Computed values

PdNiLa2P2 in P-6m2 / r2SCAN / average Bader volume of La 20.9 Å3 / average Bader volume of Ni 16.0 Å3 / average Bader volume of Pd 20.0 Å3 / average Bader volume of P 21.8 Å3
InAg6Ca12 in Im-3 / r2SCAN / average Bader volume of Ca 19.3 Å3 / average Bader volume of Ag 45.9 Å3 / average Bader volume of In 74.4 Å3